Simulation summary

At the r2SCAN + Landauer transport level, the Σ41 (443)[1-10] symmetric tilt grain boundary in CsCl-type RuAl (remark: this method missed its lab check on pure metals' clean boundaries) shows a RA product of 1.34 fΩ m², a 1 − T̄ (T̄ = mean electron transmission probability) of 65.0 % and a specific Landauer conductance (per unit area) of 0.4865 ×10¹⁵ S/m².

According to PBEsol + spin-orbit coupling + Landauer transport, the fcc Ir(111) / 1 atomic plane of bcc Mo(110) / fcc Ir(111) junction (listed from the bottom up, matched at 15:14:15 surface cells, strained by up to 1.4%, each crystal's close-packed rows turned from the last one's by 11° then 11°, the two leads twinned) (remark: the same calculation in r2SCAN missed its lab check on sharp joins of pure metals; an idealized interface; a layer is distorted or partly rebuilt) has a RA product of 0.865 fΩ m², a 1 − T̄ (T̄ = mean electron transmission probability) of 60.9 % and a specific Landauer conductance (per unit area) of 0.7037 ×10¹⁵ S/m².

At the PBEsol + Landauer transport level, the Ir/Si/Ir sandwich with fcc (111) leads and an Si coverage of 12.1 atoms/nm² (bottom to top, close-packed rows parallel, leads twinned) (remark: the same calculation in r2SCAN missed its lab check on sharp joins of pure metals; an idealized interface) shows a RA product of 0.967 fΩ m², a 1 − T̄ (T̄ = mean electron transmission probability) of 64.7 % and a specific Landauer conductance (per unit area) of 0.6693 ×10¹⁵ S/m².

According to LDA + Landauer transport, the fcc Cu(111) / D022 Al3V(112) junction (bottom-up sequence, lattice matching 19:4 (surface cells), largest strain 2%, in-plane rotation of close-packed rows 23° per successive crystal) (remark: the same calculation in r2SCAN missed its lab check on sharp joins of pure metals; an idealized interface; sensitive to the cell, as the crystal has few channels; its magnetic state is unsure) has a RA product of 9.08 fΩ m², an average electron reflection coefficient, incident from the bottom Cu of 93.7 %, an average reflection probability of electrons arriving from the overlying Al₃V of 35.0 % and a specific Landauer conductance (per unit area) of 0.07083 ×10¹⁵ S/m².

According to r2SCAN + Landauer transport, the Σ21 (4-21)[11-2] symmetric tilt grain boundary in fcc Cu (remark: this method missed its lab check) has a RA product of 0.105 fΩ m², a 1 − T̄ (T̄ = mean electron transmission probability) of 10.7 % and a specific Landauer conductance (per unit area) of 1.022 ×10¹⁵ S/m².

At the PBEsol + Landauer transport level, the 59° (9̄ 3 4)/(7 1̄ 1̄6) asymmetric grain boundary in C11b WSi₂ (remark: the same calculation in r2SCAN missed its lab check on pure metals' clean boundaries; a lower structure may exist; sensitive to the cell, as the crystal has few channels) shows a RA product of 20.0 fΩ m², a 1 − T̄ for electrons incident from the (9̄ 3 4) grain (T̄ = mean transmission probability) of 73.4 %, a 1 − T̄ for electrons incident from the (7 1̄ 1̄6) grain (T̄ = mean transmission probability) of 77.7 % and a specific Landauer conductance (per unit area) of 0.03784 ×10¹⁵ S/m².

According to PBEsol + spin-orbit coupling + Landauer transport, the Σ73 (11 5 0)[001] symmetric tilt grain boundary in bcc W (remark: the same calculation in r2SCAN missed its lab check) has a RA product of 1.45 fΩ m², a 1 − T̄ (T̄ = mean electron transmission probability) of 53.6 % and a specific Landauer conductance (per unit area) of 0.3693 ×10¹⁵ S/m².

According to r2SCAN + Landauer transport, the C40 NbSi₂(0001)/O/C40 NbSi₂(0001) junction with 3.3 O atoms/nm² (bottom-up layer sequence, 0° between close-packed rows) (remark: this method missed its lab check on sharp joins of pure metals; an idealized interface; it has moments that may be an artifact; a lower structure may exist) has a RA product of 2.09 fΩ m², a 1 − T̄ (T̄ = mean electron transmission probability) of 42.0 % and a specific Landauer conductance (per unit area) of 0.2005 ×10¹⁵ S/m².

At the LAK + Landauer transport level, the Σ11 (441)/(-2-25)[1-10] asymmetric tilt grain boundary in bcc Ta (remark: the same calculation in r2SCAN missed its lab check; may depend on the cell's size) shows a RA product of 1.02 fΩ m², a 1 − T̄ for electrons incident from the (441) grain (T̄ = mean transmission probability) of 62.3 %, a 1 − T̄ for electrons incident from the (2̄2̄5) grain (T̄ = mean transmission probability) of 62.7 % and a specific Landauer conductance (per unit area) of 0.6147 ×10¹⁵ S/m².

According to PBEsol + spin-orbit coupling + Landauer transport, the N-terminated (111) interface of NaCl-structure TaN with (111)-oriented FCC Cu (bottom-up sequence, lattice matching 9:13 (surface cells), largest strain 1.2%, in-plane rotation of close-packed rows 14° per successive crystal) (remark: the same calculation in r2SCAN missed its lab check on sharp joins of pure metals; an idealized interface) has a RA product of 2.13 fΩ m², a ⟨R⟩ for electrons incident from the bottom TaN of 78.4 %, an average reflection probability R for electrons incident from the upper Cu side of 68.9 % and a specific Landauer conductance (per unit area) of 0.3456 ×10¹⁵ S/m².

According to r2SCAN + Landauer transport, the Σ51 (551)[1-10] symmetric tilt grain boundary in fcc Rh (remark: this method missed its lab check) has a RA product of 0.412 fΩ m², a 1 − T̄ (T̄ = mean electron transmission probability) of 48.7 % and a specific Landauer conductance (per unit area) of 1.182 ×10¹⁵ S/m².

At the PBEsol + spin-orbit coupling + Landauer transport level, the CsCl-type IrAl(110) / N-terminated rock-salt TiN(111) (7 atomic planes) / CsCl-type IrAl(110) junction (bottom-up layer order, 6:10:6 surface meshes in the common cell, largest strain 1.3%, in-plane misorientation of close-packed rows 19° between layers 1 and 2 and 19° between layers 2 and 3) (remark: the same calculation in r2SCAN missed its lab check on sharp joins of pure metals; an idealized interface) shows a RA product of 10.5 fΩ m², a 1 − T̄ (T̄ = mean electron transmission probability) of 76.2 % and a specific Landauer conductance (per unit area) of 0.07248 ×10¹⁵ S/m².

According to PBEsol + Landauer transport, the bcc W(110)/bcc W(110) contact with a bcc Mo(110) interlayer 4 atomic planes thick (listed bottom to top, strain ≤ 0.4%, close-packed rows parallel) (remark: the same calculation in r2SCAN missed its lab check on sharp joins of pure metals; an idealized interface) has a RA product of 0.176 fΩ m², a 1 − T̄ (T̄ = mean electron transmission probability) of 13.7 % and a specific Landauer conductance (per unit area) of 0.7792 ×10¹⁵ S/m².

According to LAK + Landauer transport, the fcc Rh(111) / Si-terminated fluorite NiSi2(111) junction (bottom-up sequence, lattice matching 13:7 (surface cells), largest strain 2%, in-plane rotation of close-packed rows 5° per successive crystal) (remark: the same calculation in r2SCAN missed its lab check on sharp joins of pure metals; an idealized interface) has a RA product of 2.84 fΩ m², an average electron reflection coefficient, incident from the bottom Rh of 88.4 %, an average reflection probability of electrons arriving from the overlying NiSi₂ of 57.4 % and a specific Landauer conductance (per unit area) of 0.2563 ×10¹⁵ S/m².

At the PBEsol + spin-orbit coupling + Landauer transport level, the Σ33 (225)[1-10] symmetric tilt grain boundary in fcc Au (remark: the same calculation in r2SCAN missed its lab check; may include another fault beside the boundary; a lower structure may exist; may depend on the cell's size; the boundary changed form in its last relaxation) shows a RA product of 0.169 fΩ m², a 1 − T̄ (T̄ = mean electron transmission probability) of 12.9 % and a specific Landauer conductance (per unit area) of 0.7604 ×10¹⁵ S/m².

According to LAK + Landauer transport, the Cl-decorated (6.8 atoms/nm²) fcc Cu(111)/hcp Ru(0001) interface (bottom-up sequence, lattice matching 13:12 (surface cells), largest strain 1.4%, in-plane rotation of close-packed rows 16° per successive crystal) (remark: the same calculation in r2SCAN missed its lab check on sharp joins of pure metals; an idealized interface) has a RA product of 2.84 fΩ m², an average electron reflection coefficient, incident from the bottom Cu of 74.9 %, an average reflection probability R for electrons incident from the upper Ru side of 83.9 % and a specific Landauer conductance (per unit area) of 0.2794 ×10¹⁵ S/m².

According to LAK + Landauer transport, the Cu(111) (fcc)/PtSi(010) (MnP-type) contact (bottom-up sequence, lattice matching 24:4 (surface cells), largest strain 1.2%, in-plane rotation of close-packed rows 8° per successive crystal) (remark: the same calculation in r2SCAN missed its lab check on sharp joins of pure metals; an idealized interface) has a RA product of 1.23 fΩ m², an average electron reflection coefficient, incident from the bottom Cu of 68.7 %, an average reflection probability of electrons arriving from the overlying PtSi of 17.0 % and a specific Landauer conductance (per unit area) of 0.3486 ×10¹⁵ S/m².

According to LAK + Landauer transport, the (112̄1) symmetric tilt grain boundary about the [11̄00] axis in hcp Ru (remark: the same calculation in r2SCAN missed its lab check) has a RA product of 0.398 fΩ m², a 1 − T̄ (T̄ = mean electron transmission probability) of 38.5 % and a specific Landauer conductance (per unit area) of 0.9672 ×10¹⁵ S/m².

At the r2SCAN + Landauer transport level, the θ-CuAl₂ grain boundary (asymmetric, 90°, planes (7̄ 4̄ 5)/(1 2̄ 1)) (remark: this method missed its lab check on pure metals' clean boundaries) shows a RA product of 0.855 fΩ m², a 1 − T̄ for electrons incident from the (7̄ 4̄ 5) grain (T̄ = mean transmission probability) of 45.5 %, a 1 − T̄ for electrons incident from the (1 2̄ 1) grain (T̄ = mean transmission probability) of 44.5 % and a specific Landauer conductance (per unit area) of 0.5258 ×10¹⁵ S/m².

According to r2SCAN + Landauer transport, the asymmetric (0 0 1̄)/(0 2 3̄) GB with 42° misorientation in FeB-type TiSi (remark: this method missed its lab check on pure metals' clean boundaries; sensitive to the cell, as the crystal has few channels; may not be converged) has a RA product of 8.18 fΩ m², a 1 − T̄ for electrons incident from the (0 0 1̄) grain (T̄ = mean transmission probability) of 64.9 %, a 1 − T̄ for electrons incident from the (0 2 3̄) grain (T̄ = mean transmission probability) of 66.7 % and a specific Landauer conductance (per unit area) of 0.08038 ×10¹⁵ S/m².

According to r2SCAN + Landauer transport, the (31-41) twin boundary in hcp Os (remark: this method missed its lab check) has a RA product of 1.58 fΩ m², a 1 − T̄ (T̄ = mean electron transmission probability) of 65.3 % and a specific Landauer conductance (per unit area) of 0.4123 ×10¹⁵ S/m².

At the PBEsol + Landauer transport level, the Σ9(221)[11̄0] symmetric tilt GB in fcc Al (remark: the same calculation in r2SCAN missed its lab check) shows a RA product of 0.347 fΩ m², a 1 − T̄ (T̄ = mean electron transmission probability) of 33.7 % and a specific Landauer conductance (per unit area) of 0.9697 ×10¹⁵ S/m².

According to r2SCAN + Landauer transport, the bcc W(110) / C2/m CuAl(010) junction (bottom-up sequence, lattice matching 19:2 (surface cells), largest strain 0.4%, in-plane rotation of close-packed rows 2° per successive crystal) (remark: this method missed its lab check on sharp joins of pure metals; an idealized interface) has a RA product of 2.90 fΩ m², an average electron reflection coefficient, incident from the bottom W of 71.1 %, an average reflection probability of electrons arriving from the overlying CuAl of 63.2 % and a specific Landauer conductance (per unit area) of 0.2314 ×10¹⁵ S/m².

According to PBEsol + Landauer transport, the Cu(111) (fcc)/PdSi(010) (MnP-type) contact (bottom-up sequence, lattice matching 24:4 (surface cells), largest strain 1.4%, in-plane rotation of close-packed rows 5° per successive crystal) (remark: the same calculation in r2SCAN missed its lab check on sharp joins of pure metals; an idealized interface) has a RA product of 0.989 fΩ m², an average electron reflection coefficient, incident from the bottom Cu of 63.4 %, an average reflection probability of electrons arriving from the overlying PdSi of 17.1 % and a specific Landauer conductance (per unit area) of 0.4068 ×10¹⁵ S/m².

At the LAK + Landauer transport level, the bcc Mo(110) / about 10 Å of melt-quenched TaN / fcc Cu(111) junction (the lowest in energy of 3 small samples, listed from the bottom up, matched at 11:14 surface cells, strained by up to 1.7%, each crystal's close-packed rows turned from the last one's by 4°) (remark: the same calculation in r2SCAN missed its lab check on sharp joins of pure metals; a learned potential made the glass) shows a RA product of 4.76 fΩ m², an average electron reflection coefficient, incident from the bottom Mo of 84.0 %, an average reflection probability R for electrons incident from the upper Cu side of 84.2 % and a specific Landauer conductance (per unit area) of 0.1765 ×10¹⁵ S/m².

At the LAK + Landauer transport level, the CsCl-type NiAl(110) / C11b WSi2(110) junction (bottom-up sequence, lattice matching 8:5 (surface cells), largest strain 1.6%, in-plane rotation of close-packed rows 24° per successive crystal) (remark: the same calculation in r2SCAN missed its lab check on sharp joins of pure metals; an idealized interface; sensitive to the cell, as the crystal has few channels) shows a RA product of 9.44 fΩ m², a ⟨R⟩ for electrons incident from the bottom NiAl of 93.0 %, an average reflection probability of electrons arriving from the overlying WSi₂ of 44.2 % and a specific Landauer conductance (per unit area) of 0.07269 ×10¹⁵ S/m².

At the r2SCAN + Landauer transport level, the 88° (9 2 1̄)/(4̄ 3 1̄9) asymmetric grain boundary in C11b MoSi₂ (remark: this method missed its lab check on pure metals' clean boundaries; a form of nearly equal energy has another resistance; sensitive to the cell, as the crystal has few channels) shows a RA product of 22.6 fΩ m², a 1 − T̄ for electrons incident from the (9 2 1̄) grain (T̄ = mean transmission probability) of 70.7 %, a 1 − T̄ for electrons incident from the (4̄ 3 1̄9) grain (T̄ = mean transmission probability) of 76.2 % and a specific Landauer conductance (per unit area) of 0.03255 ×10¹⁵ S/m².

At the PBEsol + Landauer transport level, the Σ25 (534)[11-2] symmetric tilt grain boundary in CsCl-type NiAl (remark: the same calculation in r2SCAN missed its lab check on pure metals' clean boundaries) shows a RA product of 0.535 fΩ m², a 1 − T̄ (T̄ = mean electron transmission probability) of 36.4 % and a specific Landauer conductance (per unit area) of 0.6804 ×10¹⁵ S/m².

According to r2SCAN + Landauer transport, the Σ9 (221)[1-10] symmetric tilt grain boundary in rock-salt TaC (remark: this method missed its lab check on pure metals' clean boundaries; may not be converged) has a RA product of 1.35 fΩ m², a 1 − T̄ (T̄ = mean electron transmission probability) of 60.2 % and a specific Landauer conductance (per unit area) of 0.4455 ×10¹⁵ S/m².

At the r2SCAN + Landauer transport level, the MnP-type NiSi(010) / 7 atomic planes of N-terminated rock-salt TiN(111) / bcc W(110) junction (listed from the bottom up, matched at 4:15:16 surface cells, strained by up to 4.1%, close-packed rows parallel) (remark: this method missed its lab check on sharp joins of pure metals; an idealized interface; may not be converged; a lower structure may exist) shows a RA product of 7.32 fΩ m², a ⟨R⟩ for electrons incident from the bottom NiSi of 80.1 %, an average reflection probability R for electrons incident from the upper W side of 85.9 % and a specific Landauer conductance (per unit area) of 0.1135 ×10¹⁵ S/m².

According to r2SCAN + Landauer transport, the C54 TiSi2(001) / 3.4 N atoms per nm² / C54 TiSi2(001) junction (listed from the bottom up, close-packed rows parallel, with a the shortest axis and c the longest) (remark: this method missed its lab check on sharp joins of pure metals; an idealized interface) has a RA product of 1.23 fΩ m², a 1 − T̄ (T̄ = mean electron transmission probability) of 39.8 % and a specific Landauer conductance (per unit area) of 0.3244 ×10¹⁵ S/m².

At the LAK + Landauer transport level, the fcc Ir(111) / one sheet of 2H-TaS2 / fcc Ir(111) junction (listed from the bottom up, matched at 13:9:13 surface cells, strained by up to 1%, each crystal's close-packed rows turned from the last one's by 14° then 14°, the two leads twinned, taking the sheet's zigzag rows) (remark: the same calculation in r2SCAN missed its lab check on sharp joins of pure metals; an idealized interface) shows a RA product of 3.82 fΩ m², a 1 − T̄ (T̄ = mean electron transmission probability) of 87.5 % and a specific Landauer conductance (per unit area) of 0.2289 ×10¹⁵ S/m².